First-principles data

| Crystal | System | Method | Remark | log10 k_fwd (k_fwd in s⁻¹, adsorbed reactant) at 250 °C |
|---|---|---|---|---|
| hydroxylated monoclinic HfO2(-111), with 2.3 terminal OH and 2.3 bridging OH per nm² | reaction O-[C3H9Si]* + HfCl4 → O-HfCl3* + [C3H9Si]Cl at a full inhibitor layer of (dimethylamino)trimethylsilane (bound by SiMe3(NMe2) + H* → SiC3H9* + C2H7N; 3.1 per nm²), less one molecule per cell,, 1.31 nm² cell, gas at 10 Pa | transition-state theory on ωB97M-V//r2SCAN+rVV10 | not checked against measurements; the reference layer relaxed to a lower form; with estimated vibrations | -2.0 |
| bare TiN(100) | reaction [C2H5O]* + Mo(cht)(CO)3 → [C2H5O]Mo(cht)(CO)2* + CO (Mo(cht)(CO)3 = tricarbonyl(cycloheptatriene)molybdenum) at a full inhibitor layer of ethanol (bound by EtOH → C2H5O* + ½ H2; 6.7 per nm²), 1.78 nm² cell, gas at 10 Pa | transition-state theory on rev-vdW-DF2//r2SCAN+rVV10 | not checked against measurements; from a constrained structure, not a true saddle; its electronic state is in doubt; with estimated vibrations | -36.8 |